Simulation summary

## Al₆Co [#63]
r²SCAN, for the best-conducting or the mean polarisation results
energy of the first plasmon for the polarisation of highest conductivity or averaged over polarisations: 17.37 eV

## tin ditelluride [#164]
r²SCAN, for the best-conducting or the mean polarisation results
remark: above a zero of ε1 at 0.84 eV that is too damped to count
energy of the first plasmon for the polarisation of highest conductivity or averaged over polarisations: 5.97 eV

## Zn₃CoSc₄ [#123]
r²SCAN, for the best-conducting or the mean polarisation results
remark: above a zero of ε1 at 1.25 eV that is too damped to count
energy of the first plasmon for the polarisation of highest conductivity or averaged over polarisations: 13.46 eV

## InZr₂Sc [#139], wavelength: 555, thickness: 200
PBEsol, for the best-conducting or the mean polarisation results
remark: above a zero of ε1 at 1.64 eV that is too damped to count
energy of the first plasmon for the polarisation of highest conductivity or averaged over polarisations: 14.55 eV

## Hf4CO [P21/c]
r²SCAN, for the best-conducting or the mean polarisation results
remark: above a zero of ε1 at 2.02 eV that is too damped to count
energy of the first plasmon for the polarisation of highest conductivity or averaged over polarisations: 17.08 eV

## TbScAgGa3 [P3m1]
r²SCAN, for the best-conducting or the mean polarisation results
remark: above a zero of ε1 at 0.48 eV that is too damped to count
energy of the first plasmon for the polarisation of highest conductivity or averaged over polarisations: 13.67 eV

## Al₃BaSi [#107]
r²SCAN, for the best-conducting or the mean polarisation results
remark: above a zero of ε1 at 1.44 eV that is too damped to count
energy of the first plasmon for the polarisation of highest conductivity or averaged over polarisations: 12.41 eV

## YNi2Si2 [I4/mmm]
r²SCAN+rVV10, for the best-conducting or the mean polarisation results
remark: above a zero of ε1 at 2.23 eV that is too damped to count
energy of the first plasmon for the polarisation of highest conductivity or averaged over polarisations: 16.84 eV